DFT results

We ran DFT-r2SCAN on BiAg3Se4 (space group #12) and found that its Ag–Se nearest-neighbor distance is 2.59 Å and its Bi–Se nearest-neighbor distance is 2.90 Å.
When HgNaPO4 (space group #63) is calculated with DFT-r2SCAN, the P–O nearest-neighbor distance is 1.53 Å, the Hg–O nearest-neighbor distance is 2.09 Å and the Na–O nearest-neighbor distance is 2.36 Å.
We ran DFT-r2SCAN on CuGdO3 (space group #62) and found that its Cu–O nearest-neighbor distance is 1.84 Å and its Gd–O nearest-neighbor distance is 2.34 Å.
When rhombohedral lanthanum nickel manganite (space group #148) is calculated with r2SCAN+U, the Mn–O nearest-neighbor distance is 1.90 Å, the Ni–O nearest-neighbor distance is 2.03 Å and the La–O nearest-neighbor distance is 2.43 Å.
When TaTi4C5 (space group #87) is calculated with DFT-r2SCAN, the Ti–C nearest-neighbor distance is 2.16 Å and the Ta–C nearest-neighbor distance is 2.18 Å.
When AgB4O6F (space group C2) is calculated with DFT-r2SCAN, the B–O nearest-neighbor distance is 1.34 Å, the B–F nearest-neighbor distance is 1.41 Å and the Ag–O nearest-neighbor distance is 2.46 Å.
We ran r2SCAN+U on VTa2Mg2O8 (space group #15) and found that its Ta–O nearest-neighbor distance is 1.83 Å, its Mg–O nearest-neighbor distance is 1.98 Å and its V–O nearest-neighbor distance is 2.12 Å.
We ran r2SCAN+rVV10 on AlGeTe3 (space group #162) and found that its nearest-neighbour Ge–Ge distance is 2.38 Å, its Ge–Te nearest-neighbor distance is 2.58 Å and its Al–Te nearest-neighbor distance is 2.84 Å.
We ran DFT-r2SCAN on LiBF4 (space group P3121) and found that its B–F nearest-neighbor distance is 1.40 Å and its Li–F nearest-neighbor distance is 1.85 Å.
When AgInSnS4 (space group Imma) is calculated with DFT-r2SCAN, the Ag–S nearest-neighbor distance is 2.49 Å, the Sn–S nearest-neighbor distance is 2.56 Å and the In–S nearest-neighbor distance is 2.62 Å.
When GaAuHf (space group #187) is calculated with DFT-r2SCAN, the Au–Ga nearest-neighbor distance is 2.55 Å, the Hf–Ga nearest-neighbor distance is 2.86 Å and the Hf–Au nearest-neighbor distance is 2.87 Å.
When N2H7VO5P (space group #4) is calculated with r2SCAN+U+rVV10, the N–H nearest-neighbor distance is 1.02 Å, the P–O nearest-neighbor distance is 1.52 Å and the V–O nearest-neighbor distance is 1.60 Å.
When PtSrBaO3 (space group #12) is calculated with DFT-r2SCAN, the Pt–O nearest-neighbor distance is 2.02 Å, the Sr–O nearest-neighbor distance is 2.50 Å and the Ba–O nearest-neighbor distance is 2.58 Å.
When CsFe(SO4)2 (space group P-3) is calculated with r2SCAN+U, the S–O nearest-neighbor distance is 1.45 Å, the Fe–O nearest-neighbor distance is 2.00 Å and the Cs–O nearest-neighbor distance is 3.11 Å.
We ran DFT-r2SCAN on IrAgS2 (space group #11) and found that its Ir–S nearest-neighbor distance is 2.36 Å and its Ag–S nearest-neighbor distance is 2.38 Å.
When Ga2SeS2 (space group #109) is calculated with r2SCAN+rVV10, the Ga–S nearest-neighbor distance is 2.28 Å and the Ga–Se nearest-neighbor distance is 2.35 Å.
When CuV3O8 (space group Cm) is calculated with DFT-r2SCAN, the V–O nearest-neighbor distance is 1.61 Å and the Cu–O nearest-neighbor distance is 1.90 Å.
We ran DFT-r2SCAN on NaSm3GeS7 (space group P63) and found that its Ge–S nearest-neighbor distance is 2.19 Å, its Na–S nearest-neighbor distance is 2.72 Å and its Sm–S nearest-neighbor distance is 2.84 Å.
We ran DFT-r2SCAN on pyrochlore bismuth ruthenate and found that its Ru–O nearest-neighbor distance is 2.00 Å and its Bi–O nearest-neighbor distance is 2.24 Å.
We ran DFT-r2SCAN on boron carbide (B13C2) and found that its B–C nearest-neighbor distance is 1.44 Å and its nearest-neighbour B–B distance is 1.76 Å.
When VTiSr3O7 (space group #107) is calculated with r2SCAN+U, the V–O nearest-neighbor distance is 1.87 Å, the Ti–O nearest-neighbor distance is 1.94 Å and the Sr–O nearest-neighbor distance is 2.49 Å.
We ran r2SCAN+rVV10 on Sb4As2Se3 (space group #12) and found that its Sb–As nearest-neighbor distance is 2.71 Å and its Sb–Se nearest-neighbor distance is 2.74 Å.
When SnHgCu2TeS3 (space group #8) is calculated with DFT-r2SCAN, the Cu–S nearest-neighbor distance is 2.29 Å, the Sn–S nearest-neighbor distance is 2.46 Å, the Cu–Te nearest-neighbor distance is 2.59 Å and the Hg–S nearest-neighbor distance is 2.60 Å.
We ran DFT-r2SCAN on tantalum hemicarbide (space group #60) and found that its Ta–C nearest-neighbor distance is 2.17 Å.
When vanadyl arsenate (space group #14) is calculated with r2SCAN+rVV10, the V–O nearest-neighbor distance is 1.56 Å and the As–O nearest-neighbor distance is 1.68 Å.
When dicalcium aluminate (space group #69) is calculated with DFT-r2SCAN, the Al–O nearest-neighbor distance is 1.75 Å and the Ca–O nearest-neighbor distance is 2.23 Å.
When Ba3Ir2H12 (space group P-3m1) is calculated with DFT-r2SCAN, the Ir–H nearest-neighbor distance is 1.66 Å and the Ba–H nearest-neighbor distance is 2.75 Å.
When CuTiO3 (space group P-1) is calculated with DFT-r2SCAN, the Ti–O nearest-neighbor distance is 1.84 Å and the Cu–O nearest-neighbor distance is 1.92 Å.
We ran r2SCAN+U on orthorhombic terbium cobaltite and found that its Co–O nearest-neighbor distance is 1.91 Å and its Tb–O nearest-neighbor distance is 2.24 Å.
We ran r2SCAN+U on MnLiKO2 (space group #12) and found that its Li–O nearest-neighbor distance is 1.94 Å, its Mn–O nearest-neighbor distance is 2.02 Å and its K–O nearest-neighbor distance is 2.87 Å.
We ran r2SCAN+U on VNiF6 (space group #2) and found that its V–F nearest-neighbor distance is 1.84 Å and its Ni–F nearest-neighbor distance is 1.98 Å.
We ran DFT-r2SCAN on PtBiSbO6 (space group #163) and found that its Sb–O nearest-neighbor distance is 2.00 Å, its Pt–O nearest-neighbor distance is 2.01 Å and its Bi–O nearest-neighbor distance is 2.38 Å.